DFT results

According to r2SCAN+rVV10, the etch step Br2(g) → Br (on 1 O) + Br (on 1 Ti) (Br2 breaking its Br-Br bond) on clean TiO2-terminated (001) surface of tetragonal SrTiO3 (1.21 nm² surface cell) has a Br···Br separation in the transition state, a bond that is broken of 2.45 Å and a lower bound on ν‡, the imaginary frequency at the saddle point of 18 1/cm.
According to r2SCAN+rVV10, the etch step Br2(g) → Br (held as an anion, near the surface but with no covalent bond to it) + Br (on a further Ge and a further Ge), with the surface's Ge-Ge parted (the first reaction of Br2 near the Ge-Ge back bond of (*Ge)2GeBr2; once the site has reacted with 1 HBr) on Ge(100)-2×1 with the dangling bond of every dimer atom saturated by one H (1.28 nm² surface cell) has a TS bond distance of the Br–Br bond cleaved in the reaction of 2.63 Å.